NaFe3(PO4)3 (C2/c) by r²SCAN+U → average Bader volume per Na atom 8.5 Å³, average Bader volume per Fe atom 8.3 Å³, average Bader volume per P atom 2.8 Å³, average Bader volume per O atom 14.1 Å³
CuSbS (Pnma) by r²SCAN → average Bader volume per Cu atom 14.9 Å³, average Bader volume per Sb atom 28.4 Å³, average Bader volume per S atom 24.1 Å³
Sc3PoI7 (P3m1) by r²SCAN+rVV10 → average Bader volume per Sc atom 11.6 Å³, average Bader volume per Po atom 46.4 Å³, average Bader volume per I atom 45.8 Å³
Ca₅Ga₂Sb (I4/mcm) by r²SCAN → average Bader volume per Ca atom 17.3 Å³, average Bader volume per Ga atom 43.5 Å³, average Bader volume per Sb atom 60.8 Å³
DyZnIn (P6₃/mmc) by r²SCAN → average Bader volume per Dy atom 18.7 Å³, average Bader volume per Zn atom 20.4 Å³, average Bader volume per In atom 28.0 Å³
MgHf₂Co₂ (P4/mbm) by r²SCAN → average Bader volume per Mg atom 6.7 Å³, average Bader volume per Hf atom 16.2 Å³, average Bader volume per Co atom 22.1 Å³
Ti₃CTe (Cmcm) by r²SCAN → average Bader volume per Ti atom 11.3 Å³, average Bader volume per C atom 14.3 Å³, average Bader volume per Te atom 28.7 Å³
MnRh₄CuIn₂ (P4/mmm) by r²SCAN → average Bader volume per Mn atom 10.8 Å³, average Bader volume per Rh atom 17.2 Å³, average Bader volume per Cu atom 11.6 Å³, average Bader volume per In atom 14.1 Å³
LaPt₂Si₂ (P4/nmm) by r²SCAN → average Bader volume per La atom 20.0 Å³, average Bader volume per Pt atom 23.1 Å³, average Bader volume per Si atom 12.6 Å³
Tl₂ScInF₆ (R-3) by r²SCAN → average Bader volume per Tl atom 29.4 Å³, average Bader volume per Sc atom 8.1 Å³, average Bader volume per In atom 25.8 Å³, average Bader volume per F atom 15.4 Å³
TaPd₃Au₂ (Cmmm) by r²SCAN → average Bader volume per Ta atom 12.8 Å³, average Bader volume per Pd atom 15.6 Å³, average Bader volume per Au atom 18.1 Å³
Ag₄SbSe (P4/mmm) by r²SCAN → average Bader volume per Ag atom 20.9 Å³, average Bader volume per Sb atom 25.9 Å³, average Bader volume per Se atom 24.5 Å³
Hf₂PdGa (Amm2) by r²SCAN → average Bader volume per Hf atom 15.6 Å³, average Bader volume per Pd atom 22.4 Å³, average Bader volume per Ga atom 20.1 Å³
BaLaIr (P-3m1) by r²SCAN+rVV10 → average Bader volume per Ba atom 50.0 Å³, average Bader volume per La atom 25.1 Å³, average Bader volume per Ir atom 40.4 Å³
La4O2Se3 (C2/m) by r²SCAN → average Bader volume per La atom 22.0 Å³, average Bader volume per O atom 14.2 Å³, average Bader volume per Se atom 33.2 Å³
CaRh₃Ge₂ (P6/mmm) by r²SCAN → average Bader volume per Ca atom 13.8 Å³, average Bader volume per Rh atom 19.7 Å³, average Bader volume per Ge atom 14.7 Å³
RbPaSe2S (P4/mmm) by r²SCAN+rVV10 → average Bader volume per Rb atom 29.5 Å³, average Bader volume per Pa atom 19.3 Å³, average Bader volume per Se atom 37.5 Å³, average Bader volume per S atom 33.0 Å³
NbMoNi₆ (Pmm2) by r²SCAN → average Bader volume per Nb atom 12.2 Å³, average Bader volume per Mo atom 13.1 Å³, average Bader volume per Ni atom 11.5 Å³
ScRh3Ga2 (Cmmm) by r²SCAN → average Bader volume per Sc atom 9.2 Å³, average Bader volume per Rh atom 17.7 Å³, average Bader volume per Ga atom 11.9 Å³
Y6PdTe2 (P-62m) by r²SCAN+rVV10 → average Bader volume per Y atom 21.4 Å³, average Bader volume per Pd atom 35.0 Å³, average Bader volume per Te atom 39.5 Å³
C4H12N2O10P2V2 (P21/c) by r²SCAN+U+rVV10 → average Bader volume per N atom 10.0 Å³, average Bader volume per H atom 4.5 Å³, average Bader volume per V atom 8.0 Å³, average Bader volume per C atom 7.8 Å³, average Bader volume per P atom 2.7 Å³, average Bader volume per O atom 15.6 Å³
Ca₃AgZn (P2₁/m) by r²SCAN → average Bader volume per Ca atom 18.3 Å³, average Bader volume per Ag atom 55.2 Å³, average Bader volume per Zn atom 35.9 Å³
Hg₂SeO₂F₂ (P2/c) by r²SCAN+rVV10 → average Bader volume per Hg atom 26.1 Å³, average Bader volume per Se atom 13.5 Å³, average Bader volume per O atom 13.2 Å³, average Bader volume per F atom 14.6 Å³
ZnGa₃As₄ (I-42m) by r²SCAN → average Bader volume per Zn atom 15.9 Å³, average Bader volume per Ga atom 16.9 Å³, average Bader volume per As atom 28.5 Å³